Simulation summary

O-precovered Ru(0001) (θ = 0.25 ML, hcp hollows, 2×2 structure), reaction Ru(EtCp)2 → C14H17Ru* + H* (by C-H scission, on the surface's metal atoms; Ru(EtCp)2 = bis(ethylcyclopentadienyl)ruthenium), 1.01 nm² supercell by RPBE//r2SCAN+rVV10 (remark: not checked against measurements) => reaction energy (from the separated reactants to the adsorbed products, with the surface annealed) 1.06 eV
the reaction MoO(OH)I2* → MoOI2* + OH* on Mo(321) by rev-vdW-DF2 (remark: this method puts whole depositions too far uphill; a bond is so stretched that an adsorbate may be little more than its pieces) => reaction energy (each species adsorbed separately) -0.64 eV
a-SiO2 slab with 4.1 surface OH per nm², reaction O-[C4H12NSi]* + HfCp(OMe)3 → O-Hf(C5H5)(OMe)2* + [C4H12NSi]OMe (HfCp(OMe)3 = (cyclopentadienyl)trimethoxohafnium) at a full inhibitor layer of bis(dimethylamino)dimethylsilane (bound by SiMe2(NMe2)2 + H* → SiC4H12N* + C2H7N; 2.1 per nm²), 1.45 nm² supercell by optB88-vdW//r2SCAN+rVV10 (remark: not checked against measurements; one patch of a glass that a learned potential made; the slab has a lower form) => reaction energy (from the separated reactants to the adsorbed products) -0.15 eV